{"compound": "3C-AlN", "system": "external pressure of 3 GPa", "method": "PW91", "relative permittivity ε_r (electronic contribution, averaged over directions)": 4.555, "experiment": "AlN (zinc blende, F-43m) at ambient pressure: electronic permittivity = 4.2"}
{"compound": "Al2AsSb", "space_group": "P-4m2, no. 115", "method": "DFT-PBE", "remark": "doubtful", "relative permittivity ε_r (electronic contribution, averaged over directions)": 11.24, "static refractive index n(0) averaged over directions": 3.353}
{"compound": "Tl2ClBr", "space_group": "P4/mmm", "method": "DFT-PBE", "relative permittivity ε_r (electronic contribution, averaged over directions)": 5.402, "static refractive index n(0) averaged over directions": 2.324}
{"compound": "Ca2NCl", "space_group": "R-3m, no. 166", "system": "-3% axial strain along [0001] at fixed cross-section", "method": "DFT-r2SCAN", "relative permittivity ε_r (electronic contribution, averaged over directions)": 4.385}